formula  system  functional  remark  NQCC C_Q for ¹⁷O [MHz]
amorphous-phase InGaZnO4  O atom (bonded to 2 In, 1 Ga and 1 Zn; 2.75 Å from the defect) at an O vacancy holding two H (charge 0; as one H on metal and a hydroxyl; the missing O was bonded to 3 In; nearest metals In at 2.0 Å, In at 2.1 Å, In at 2.3 Å, Zn at 3.0 Å and Zn at 3.2 Å)  LAK on r2SCAN geometries  such values missed their lab check; a learned potential made the glass; it may ionize in a larger cell; includes a lasting rearrangement of the glass  1.65